Formula	Symmetry	Theory	Bulk modulus [GPa]
Ca2YNbO6	P21/c	r2SCAN	151